## Cd₂Na₂SSe₂ (C2/m, no. 12)
DFT-PBEsol results
transverse speed of sound in a polycrystal: 1.669 km/s
elastic Debye temperature: 186.9 K

## Sr2AuBiO6 (C2/m)
DFT-PBEsol results
transverse speed of sound in a polycrystal: 2.052 km/s
elastic Debye temperature: 278.9 K

## Al₂GaB₂N₅ (R3m, no. 160)
DFT-PBEsol results
transverse speed of sound in a polycrystal: 5.363 km/s
elastic Debye temperature: 862.8 K

## Al₂NiCo₂ (R3m, no. 160)
DFT-PBEsol results
transverse speed of sound in a polycrystal: 3.414 km/s
elastic Debye temperature: 505.8 K

## Sc4Ga3N7 (Immm)
DFT-PBEsol results
transverse speed of sound in a polycrystal: 4.541 km/s
elastic Debye temperature: 688.6 K

## PtIrMoW (Pmmm, no. 47)
DFT-r2SCAN results
transverse speed of sound in a polycrystal: 3.190 km/s
elastic Debye temperature: 427.6 K

## Cu2Si (Immm)
DFT-r2SCAN results
transverse speed of sound in a polycrystal: 2.575 km/s
elastic Debye temperature: 377.0 K

## Mn5Al2 (R-3m)
DFT-PBEsol results
remark: doubtful
transverse speed of sound in a polycrystal: 3.725 km/s
elastic Debye temperature: 550.8 K

## Nb₂InLuO₈ (Cm, no. 8)
DFT-PBEsol results
transverse speed of sound in a polycrystal: 2.727 km/s
elastic Debye temperature: 376.0 K

## Au₃AgTa₆ (Amm2, no. 38)
PET-OMat-S (machine-learned potential) results
transverse speed of sound in a polycrystal: 1.944 km/s
elastic Debye temperature: 248.7 K

## Ga₃BP₄ (P-4m2, no. 115)
DFT-r2SCAN results
transverse speed of sound in a polycrystal: 4.175 km/s
elastic Debye temperature: 525.7 K

## Y4Sb3As (Pm-3m)
DFT-PBEsol results
transverse speed of sound in a polycrystal: 2.635 km/s
elastic Debye temperature: 288.8 K

## GaAlCa₃As₄ (C2, no. 5)
PET-OMat-S (machine-learned potential) results
transverse speed of sound in a polycrystal: 2.653 km/s
elastic Debye temperature: 301.3 K

## AlZn₂AgS₂O₂ (Fmm2, no. 42)
DFT-PBEsol results
transverse speed of sound in a polycrystal: 2.266 km/s
elastic Debye temperature: 304.6 K

## Pt2PdSn (P4/mmm)
DFT-PBEsol results
transverse speed of sound in a polycrystal: 2.157 km/s
elastic Debye temperature: 286.8 K

## SrCaZn4Bi4 (C2/m)
SevenNet-l3i5 (machine-learned potential) results
transverse speed of sound in a polycrystal: 1.031 km/s
elastic Debye temperature: 112.5 K

## Au₂K₆Se₃S (R3, no. 146)
DFT-PBEsol results
transverse speed of sound in a polycrystal: 1.500 km/s
elastic Debye temperature: 155.3 K

## YSbO₄ (Cmmm, no. 65)
DFT-r2SCAN results
transverse speed of sound in a polycrystal: 3.771 km/s
elastic Debye temperature: 529.2 K

## SnGaInZnN₄ (Pm, no. 6)
PET-OMat-S (machine-learned potential) results
transverse speed of sound in a polycrystal: 3.279 km/s
elastic Debye temperature: 451.9 K

## Tl₂RbKO₂ (Cm, no. 8)
DFT-HSE06 results
transverse speed of sound in a polycrystal: 1.383 km/s
elastic Debye temperature: 156.0 K

## VCu2 (Immm)
DFT-HSE06 results
transverse speed of sound in a polycrystal: 2.446 km/s
elastic Debye temperature: 357.5 K

## GaKGe (P6₃/mmc, no. 194)
BEEF-vdW results
transverse speed of sound in a polycrystal: 2.327 km/s
elastic Debye temperature: 245.8 K

## Ca3PbS4 (P4/mmm)
DFT-PBEsol results
transverse speed of sound in a polycrystal: 3.038 km/s
elastic Debye temperature: 351.2 K

## NaTl2TaO4 (Cm)
DFT-PBEsol results
transverse speed of sound in a polycrystal: 1.266 km/s
elastic Debye temperature: 159.0 K

## Ni₃Pt₃Co₃WMn₂ (P-1, no. 2)
MACE-MPA-0 (machine-learned potential) results
transverse speed of sound in a polycrystal: 2.888 km/s
elastic Debye temperature: 407.5 K

## SrPb4S5 (Immm)
DFT-PBEsol results
transverse speed of sound in a polycrystal: 2.141 km/s
elastic Debye temperature: 239.8 K

## IrRh2Te3S6 (C2/m)
DFT-PBEsol results
transverse speed of sound in a polycrystal: 1.366 km/s
elastic Debye temperature: 168.2 K

## In₅P₃As₂ (C2, no. 5)
DFT-PBEsol results
transverse speed of sound in a polycrystal: 2.416 km/s
elastic Debye temperature: 269.4 K

## VTi₃O₆ (R3, no. 146)
PET-OMat-S (machine-learned potential) results
transverse speed of sound in a polycrystal: 3.898 km/s
elastic Debye temperature: 590.8 K

## Ir4Sn7Pb (P-43m)
PET-MAD-S 1.6 (machine-learned potential) results
transverse speed of sound in a polycrystal: 1.711 km/s
elastic Debye temperature: 204.8 K

## Al₃Cu₆Sr₂Ba (C2/m, no. 12)
MACE-MPA-0 (machine-learned potential) results
transverse speed of sound in a polycrystal: 2.330 km/s
elastic Debye temperature: 273.6 K

## ZnMg₃O₂S₂ (C2, no. 5)
HISS results
transverse speed of sound in a polycrystal: 3.340 km/s
elastic Debye temperature: 443.6 K